Computed values

| crystal | symmetry | case | method | Curie-Weiss temperature from linear response [K] |
|---|---|---|---|---|
| La3GdO | Pm-3m | - | r²SCAN linear response | -111 |
| B2MnNb2 | No. 127 | transition: Néel | r²SCAN linear response | 550 |
| Co5GaMn6 | No. 65 | transition: Curie | r²SCAN linear response | 859 |